DFT results

Within HSE06, LaCu2GaGe in P4/nmm is found to have a DOS within ~0.4 eV of E_F of 0.342 states/eV per atom.